Simulation summary

ωB97M-V/SMD//B3LYP-D4 predicts that Si–O bond cleavage in SiF$_{3}$-OSiH$_{3}$ (a cluster model of SiO$_{2}$) by F⁻ in aqueous solution (1 M etchant, 6 more waters treated explicitly, associative channel) (remark: this method missed its lab check) has a ΔG of the product complex vs. separated reactants (25 °C) of -33.4 kJ/mol.